Computed values

crystal & symmetry & method & calculated VBM–CBM gap [eV] \\
\hline
tetragonal Pt5HgP & P4/mmm & DFT (PBEsol) & 0.00 \\